* InCr2Te4 (Fd-3m): r2SCAN+rVV10 band centre from the Fermi level (filled shells, Te 5s) -11.83 eV, electrons per atom (filled shells, Te 5p) 4.5, band centre from the Fermi level (filled shells, Te 5p) -3.40 eV
* Ac4B4Br5 (C2/m): r2SCAN+rVV10 band centre from the Fermi level (filled shells, Br 4p) -5.71 eV
* KLa4Te5 (Immm): r2SCAN+rVV10 band centre from the Fermi level (filled shells, Te 5s) -11.93 eV, electrons per atom (filled shells, Te 5p) 4.5, band centre from the Fermi level (filled shells, Te 5p) -3.62 eV
* NbV3C2As2 (P3m1): DFT (r2SCAN) band centre from the Fermi level (filled shells, As 4s) -11.97 eV, electrons per atom (filled shells, As 4p) 3.6, band centre from the Fermi level (filled shells, As 4p) -4.19 eV
* CuIn2Te4 (C2/m): r2SCAN+rVV10 band centre from the Fermi level (filled shells, Te 5s) -11.40 eV, electrons per atom (filled shells, Te 5p) 4.3, band centre from the Fermi level (filled shells, Te 5p) -3.02 eV
* YTeSe (Immm): r2SCAN+rVV10 band centre from the Fermi level (filled shells, Se 4p) -2.02 eV
* CsMnZrS3 (Cmcm): r2SCAN+rVV10 band centre from the Fermi level (filled shells, S 3p) -4.23 eV
* B1 NpAs: DFT (r2SCAN) band centre from the Fermi level (filled shells, As 4p) -2.56 eV
* LaRhAs2 (R-3m): DFT (r2SCAN) band centre from the Fermi level (filled shells, As 4s) -11.51 eV, electrons per atom (filled shells, As 4p) 3.4, band centre from the Fermi level (filled shells, As 4p) -3.74 eV
* LaNi2P2 (P4/nmm): DFT (r2SCAN) band centre from the Fermi level (filled shells, P 3p) -4.28 eV
* LaAtBr (Cmcm): r2SCAN+rVV10 band centre from the Fermi level (filled shells, Br 4p) -5.16 eV
* BaNiPuSe3 (Cmcm): r2SCAN+rVV10 band centre from the Fermi level (filled shells, Pu 5f) -1.30 eV, electrons per atom (filled shells, Se 4p) 4.7, band centre from the Fermi level (filled shells, Se 4p) -3.47 eV
* Mn3PaSe6 (R3): DFT (r2SCAN) band centre from the Fermi level (filled shells, Se 4p) -2.79 eV
* EuNi2As2 (I4/mmm): DFT (r2SCAN) band centre from the Fermi level (filled shells, As 4s) -12.00 eV, electrons per atom (filled shells, As 4p) 3.6, band centre from the Fermi level (filled shells, As 4p) -4.32 eV
* Ta2TeSe8 (I422): r2SCAN+rVV10 band centre from the Fermi level (filled shells, Se 4p) -3.64 eV
* Tl5AsSe (P21/m): r2SCAN+rVV10 band centre from the Fermi level (filled shells, As 4p) -2.45 eV, electrons per atom (filled shells, Se 4p) 4.5, band centre from the Fermi level (filled shells, Se 4p) -2.70 eV
* EuCu4P3 (P4/mmm): DFT (r2SCAN) band centre from the Fermi level (filled shells, P 3p) -4.62 eV
* Hf4C2BiP (P-6m2): DFT (r2SCAN) band centre from the Fermi level (filled shells, Bi 6p) -3.82 eV, electrons per atom (filled shells, P 3p) 3.8, band centre from the Fermi level (filled shells, P 3p) -3.21 eV
* Ag2SnSe3 (Imm2): r2SCAN+rVV10 band centre from the Fermi level (filled shells, Se 4p) -3.31 eV
* Li2USeS2 (C2/m): DFT (r2SCAN) band centre from the Fermi level (filled shells, S 3p) -3.25 eV
* CoInCrS3 (P21/m): DFT (r2SCAN) band centre from the Fermi level (filled shells, Cr 3d) -2.72 eV, electrons per atom (filled shells, S 3p) 4.6, band centre from the Fermi level (filled shells, S 3p) -3.80 eV
* AgBiIn4Se8 (R3m): r2SCAN+rVV10 band centre from the Fermi level (filled shells, In 5s) -6.07 eV, electrons per atom (filled shells, In 5p) 1.6, electrons per atom (filled shells, Se 4p) 4.6, band centre from the Fermi level (filled shells, Se 4p) -2.48 eV
* Tl3Co2Br8 (P-1): r2SCAN+U+rVV10 band centre from the Fermi level (filled shells, Br 4p) -1.72 eV
* CuGe3P4 (Pmn21): DFT (r2SCAN) band centre from the Fermi level (filled shells, P 3p) -4.79 eV